With r2SCAN, we obtain for BaGaIr2P (space group I4mm, #107) a mean interband ε2 from 800 to 2500 nm of 17.
Calculations on Al4Co3 (space group R-3m, #166) with r2SCAN yield a mean interband ε2 from 800 to 2500 nm of 8.9.
Calculations on HfZn2 (space group P-62m, #189) with r2SCAN yield a mean interband ε2 from 800 to 2500 nm of 42.
With r2SCAN, we obtain for GaPtV4 (space group Cmc2_1, #36) a mean interband ε2 from 800 to 2500 nm of 57.
Calculations on Mg2Pd5Pt5 (space group C2/m) with r2SCAN yield a mean interband ε2 from 800 to 2500 nm of 59.
With r2SCAN, we obtain for As4Ca2HfSc (space group P2/m, #10) a mean interband ε2 from 800 to 2500 nm of 13.
With r2SCAN, we obtain for Ag3Au2Pd3 (space group Pmmm, #47) a mean interband ε2 from 800 to 2500 nm of 20.
With r2SCAN, we obtain for Ru2Rh2Pt (space group P-3m1) a mean interband ε2 from 800 to 2500 nm of 95.
With r2SCAN+rVV10, we obtain for AlIrSr2 (space group R3m, #160) a mean interband ε2 from 800 to 2500 nm of 23.
With r2SCAN, we obtain for AlRuSc (space group Pnma, #62) a mean interband ε2 from 800 to 2500 nm of 37.
Calculations on Ge2LaPt (space group Cmcm, #63) with r2SCAN yield a mean interband ε2 from 800 to 2500 nm of 28.
With r2SCAN, we obtain for Au5CuSi (space group P4/mmm, #123) a mean interband ε2 from 800 to 2500 nm of 30.
With r2SCAN, we obtain for Mo2Pt3Rh4 (space group C2/m, #12) a mean interband ε2 from 800 to 2500 nm of 87.
With r2SCAN, we obtain for Ag7Pt3 (space group Amm2, #38) a mean interband ε2 from 800 to 2500 nm of 37.
Calculations on Au4Li15 (space group I-43d, #220) with r2SCAN yield a mean interband ε2 from 800 to 2500 nm of 40.
Calculations on MgNb2Ru3 (space group P4/mmm) with r2SCAN yield a mean interband ε2 from 800 to 2500 nm of 34.
Calculations on Ba2CoNPd (space group P4/mmm, #123) with r2SCAN yield a mean interband ε2 from 800 to 2500 nm of 12.
With r2SCAN, we obtain for IrSiZr (space group P-62m, #189) a mean interband ε2 from 800 to 2500 nm of 25.
With r2SCAN, we obtain for IrAu8 (space group I4/mmm) a mean interband ε2 from 800 to 2500 nm of 37.
Calculations on AlCTaTi (space group P-6m2, #187) with r2SCAN yield a mean interband ε2 from 800 to 2500 nm of 30.
With r2SCAN+rVV10, we obtain for La4SiTe2S (space group P2/m) a mean interband ε2 from 800 to 2500 nm of 7.7.
With r2SCAN, we obtain for InS4Ta2 (space group Imm2, #44) a mean interband ε2 from 800 to 2500 nm of 4.6.
Calculations on TiNbIrPt (space group Pmmm) with r2SCAN yield a mean interband ε2 from 800 to 2500 nm of 23.
With r2SCAN, we obtain for InNZr3 (space group C2/m, #12) a mean interband ε2 from 800 to 2500 nm of 35.